DFT results

bare tungsten(110), Mo(CO)6 adsorbed on a full inhibitor layer of acetic acid (bound by AcOH → C2H3O2* + ½ H2; 7.4 per nm²), less one molecule per cell,, surface cell area 1.48 nm², p = 10 Pa by transition-state theory on r²SCAN+rVV10 (remark: not checked against measurements; with estimated vibrations) -> log10 of the equilibrium fractional coverage by the intact molecule, ignoring reactions (250 °C) -9.8
Si (Fd-3m), cleavage through a sheet of Te on Si sites in the (111) plane, 1.95 Te per nm² or 1 per 4 primitive cells of the plane, neutral cell, cut between atomic planes 2.36 Å apart by PBEsol on rescaled r²SCAN geometries (remark: not checked against measurements) -> change in the rigid work of separation per Te atom (from the pure crystal's) -2.59 eV, peak traction (in rigid separation, estimated at r2SCAN's peak opening) 16.8 GPa, relative change in the peak traction (from the pure crystal's, estimated at r2SCAN's peak opening) -21.4 %
Σ65 (11 3 0)[001] symmetric tilt grain boundary in bcc Ta by PBEsol with spin–orbit coupling + Landauer transport (remark: the same calculation in r2SCAN missed its lab check) -> specific resistance 0.608 fΩ m², mean electron reflection probability 52.3 %, Landauer conductance per area 0.8611 ×10¹⁵ S/m²
bare molybdenum(110), reaction MoCl5 → MoCl4* + Cl* at a full inhibitor layer of N,N-dimethylaniline (bound by PhNMe2 → C8H10N* + ½ H2; 2.0 per nm²), surface cell area 1.54 nm², p = 10 Pa by transition-state theory on rev-vdW-DF2//r²SCAN+rVV10 (remark: not checked against measurements; the product can fall back, so it assumes a further step that takes 1 s; with estimated vibrations) -> log10 of the net rate per site in s⁻¹, ignoring competing reactions (250 °C) -0.5, log10 of the net rate per site in s⁻¹, ignoring competing reactions (400 °C) -0.4, log10 of the net rate per site in s⁻¹, ignoring competing reactions (550 °C) -0.8
uncovered (111) face of CoSi2 with a terminal silicon–cobalt–silicon trilayer, surface Si atom (bonded to 3 Co and Si, and to Si of the adsorbate; level with the adsorbate-free surface's top heavy atom) beside intact adsorbed SiF2, coverage 0.91 × 10¹⁴ cm⁻² by r²SCAN+rVV10 -> shortest bond length Si-Co 2.23 Å, longest bond length Si-Co 2.38 Å, bond length Si-Si 2.56 Å, bond length Si-Si (to the adsorbate) 2.40 Å
the reactant complex of the gas-phase protolysis Ru(C2H5)Cp(CO)2 + HCOOH → Ru(C2H5)(HCOO)(CO)2 + CpH, singlet by PW6B95-D3(BJ)//ωB97X-D3(BJ) (remark: not checked against measurements) -> enthalpy at 298 K relative to the separated reactants -21.6 kJ/mol
otherwise H-covered Si(001)-2×1, with one C atom just under the site, reaction SiHCl3(g) → SiHCl2* + Cl* (dissociative adsorption) at the two atoms of one dimer (bare Si and bare Si), 2.36 nm² cell by r²SCAN+rVV10 (remark: not checked against measurements) -> adsorption energy before reaction (negative if bound) -0.40 eV, reaction energy (from the separated reactants to the product) -2.61 eV
a-SiO2 with CH3 bonded to surface Si at 4.1 groups/nm², C atom (in a molecule with no bond to the surface; bonded to 3 H and O; one of 3 alike) of intact adsorbed Si(nPr)(OMe)3, coverage 0.69 × 10¹⁴ cm⁻² by PBEsol ΔSCF on r²SCAN+rVV10 geometries (remark: its lab check passed, but had no case like this; one small patch, and a learned potential made the glass) -> core-level C 1s binding energy (from the vacuum level of the adsorbate-free surface, calibrated to one measured line) 291.32 eV
t-phase HfO2 (P42/nmc) with 3.12% Ca (cation-site basis) and 1.56% compensating O vacancies (O-site basis), on a (111) polar-phase template at +2% epitaxial strain, in its own energetically favored orientation, one Hf31CaO63 quasirandom configuration by HSE06 on r²SCAN+rVV10 geometries (remark: the same calculation in r2SCAN+rVV10 missed its lab check; the tetragonal cell is distorted, and is tetragonal only on average) -> energy relative to the polar Pca21 film 33.3 meV per formula unit
isolated slab with 5 metal-atom layers built from bulk P21/c ZrO2 in the (111) orientation, pristine surfaces, ε_biaxial = +1.5% by r²SCAN+rVV10 (remark: not checked against measurements; the k-mesh can miss a band edge) -> electron affinity (from the bulk band edge, mean of both faces) 3.01 eV
neutral Rb atom interacting with a neutral Tc atom in vacuum, lowest electronic state found, relative to the separated-atom limit by scalar-relativistic MP2 (remark: not checked against measurements) -> interaction energy (1 Å apart) 194.4 eV, interaction energy (1.1 Å apart) 124.1 eV, interaction energy (1.2 Å apart) 79.92 eV, interaction energy (1.3 Å apart) 52.17 eV, interaction energy (1.4 Å apart) 34.36 eV, interaction energy (1.5 Å apart) 22.42 eV
magnesium oxide (MgO), interstitial As diffusion, path: the lowest for long-range travel, charge +3 by DFT-HSE06 (remark: not checked against measurements) -> lowest principal value of the saddle's elastic dipole less the ground state's orientation average (positive if it expands the crystal) -7.5 eV, middle principal value of the saddle's elastic dipole less the ground state's orientation average (positive if it expands the crystal) 7.1 eV, highest principal value of the saddle's elastic dipole less the ground state's orientation average (positive if it expands the crystal) 13.3 eV
WCl6 adsorbed on the clean RuAl(110) surface, molecularly adsorbed at 1.00 per nm² by rev-vdW-DF2 (remark: the same calculation in r2SCAN+rVV10 missed its lab check; at best metastable, as a reacted form is lower in r2SCAN+rVV10) -> adsorption energy (negative if bound) -2.72 eV
InAs (F-43m) with Te on 3.7% of the As sites (6.6×10²⁰ cm⁻³), periodic array of neutral dopants, at the undoped r2SCAN+rVV10 lattice, no spin-orbit coupling by TASK on r²SCAN geometries (remark: not checked against measurements) -> band velocity relative to the undoped band's (corrected for the array's band folding, at the Fermi surface) 1, spectral weight kept by the unfolded band (at the Fermi surface) 99 %, share of the band on Te (at the Fermi surface) 1.8 %, share of the band on the replaced atom before doping (at the Fermi surface) 1.6 %
interstitial F in amorphous In-Ga-Zn oxide (In:Ga:Zn = 5:1:3), at a site where it rests at charge -1 as a fluoride ion, with F bonded to Zn at 2.00 Å, In at 2.24 Å, In at 2.57 Å, Fermi level at the conduction band minimum, against ½F2 by HSE06 (relaxed in HSE06) (remark: a learned potential made the glass; not checked against measurements; one site in one model) -> formation energy (charge -1) -2.47 eV
wurtzite AlN doped with 33.3% Gd on the cation sites, no applied stress, one SQS realization with cell contents Al32Gd16N48, uniformly poled (one domain) by DFT-HSE06 (remark: the same calculation in r2SCAN+rVV10 missed its lab check) -> piezoelectric constant d33 14.4 pm/V, piezoelectric constant d31 -6.7 pm/V, piezoelectric constant d15 -6.2 pm/V, piezoelectric constant d33,f of a clamped film (along c) 7.73 pm/V
ZnInGaO4 (R3m), Li on Zn's site, ordered model, charge -1, no free-carrier scattering, 1e20 defects/cm³ by r²SCAN + T-matrix and Boltzmann transport (remark: this method missed its lab check on dopants that give free carriers; the defect's scattering is probably a little low; the real, disordered material conducts heat much less well) -> lattice thermal conductivity at 300 K (perpendicular to c) 24.1 W/(m K), lattice thermal conductivity at 300 K (along c) 18.6 W/(m K)
[MoF5(H2O)]²⁻ dianion in the aqueous phase, octahedral structure, 2S + 1 = 4 by B3LYP-D4/C-PCM with no outer waters -> highest harmonic wavenumber 3808 cm-1
one Na atom on free-standing monolayer 1T-PtS2 with one S vacancy in the upper face, where it lands from above by r²SCAN+rVV10 (remark: this method missed its lab check) -> height above the sheet's mid-plane 2.41 Å
the reaction BHN(C(CH3)(NCH(CH3)2))(CH(CH3)2)* → iPr-amd* + BH* on Co(0001), iPr-amd: N,N'-diisopropylacetamidinate by rev-vdW-DF2 (remark: this method missed its lab check) -> activation barrier from the adsorbed reactant 1.18 eV
gas-phase dissociative ionization e⁻ + GaMe(OH)2 → GaMe(OH) + OH⁺ + 2 e⁻ by B2GP-PLYP-D3(BJ)//ωB97X-D3(BJ) (remark: not checked against measurements) -> thermochemical threshold energy at 0 K 17.42 eV
bare β-Si3N4(0001), surface N atom (bonded to 3 Si, and to Al of the adsorbate; level with the adsorbate-free surface's top heavy atom) beside intact adsorbed AlMe3, coverage 0.67 per nm² by r²SCAN ΔSCF on r²SCAN+rVV10 geometries (remark: its lab check passed, but had no case like this; the surface is metastable, as it has a lower form; at best metastable, as a reacted form is lower) -> core-level N 1s binding energy (from the vacuum level of the adsorbate-free surface, calibrated to one measured line) 403.90 eV, core-level N 1s binding-energy shift (relative to the substrate's own line) 1.27 eV, initial-state part of the N 1s shift (relative to the substrate's own line) 1.35 eV, final-state (screening) part of the N 1s shift (relative to the substrate's own line) -0.08 eV
indium gallium oxide (amorphous, 1 In per 2 Ga), In atom (neighbours O at 2.09, 2.15, 2.18 and 2.20 Å; nearest metal Ga at 3.23 Å; 1.9 Å from the defect) with the most spin in its sphere at an O vacancy (charge +1; the missing O was bonded to 1 In and 2 Ga; nearest metals In at 1.9 Å, Ga at 1.9 Å, Ga at 2.3 Å, Ga at 3.1 Å and Ga at 3.7 Å) by DFT-r2SCAN (remark: not checked against measurements; a learned potential made the glass; this method's Ga and In couplings were 30 to 70% too small in two measured radicals; the isotropic part lacks core polarization; this form is never the stable one in HSE06) -> isotropic ¹¹⁵In hyperfine coupling 2241 MHz, principal ¹¹⁵In hyperfine value (smallest in size) 2177 MHz, principal ¹¹⁵In hyperfine value (middle in size) 2183 MHz, principal ¹¹⁵In hyperfine value (largest in size) 2363 MHz
gas-phase reaction SiCl(CH3)3 + cyclo[NHSiH2NHSiH2] → Si(CH3)3(cyclo[NSiH2NHSiH2]) + HCl, second reactant: a molecular model of a silazane ring of two Si; surface modeled: silicon nitride by ωB97M-V//ωB97X-D3(BJ) -> Eckart tunneling factor at the highest transition state (100 °C) 1, Eckart tunneling factor at the highest transition state (200 °C) 1, Eckart tunneling factor at the highest transition state (300 °C) 1, Eckart tunneling factor at the highest transition state (400 °C) 1